cubic perovskite PbHfO$_{3}$ / r²SCAN / VRH Poisson's ratio: 0.277 / aggregate compressional wave velocity V$_{P}$: 5.519 km s⁻¹ / polycrystalline transverse sound velocity: 3.066 km s⁻¹ / Debye temperature from elastic constants: 422.0 K
CaPtCdSn [Amm2], biaxially strained by +3% in the (010) plane, cell otherwise fixed / GGA-PBE / calculated bandgap energy: 0.00 eV
Ba$_{2}$PbTiO$_{6}$ [P4mm] / r²SCAN / polycrystalline shear modulus in the Voigt-Reuss-Hill approximation: 77.80 GPa / Hill Young's modulus E$_{H}$: 193.6 GPa / c$_{11}$: 266.2 GPa / c$_{12}$: 82.74 GPa / c$_{13}$: 75.33 GPa
γ-Li$_{3}$PO$_{4}$ / PBE+D3(BJ) (remark: doubtful: it includes the strain energy of another functional's geometry) / heat of formation: -2.47 eV/atom; vs measured: Li3PO4 (phase not stated): formation enthalpy -2095.8 kJ/mol (298.15 K)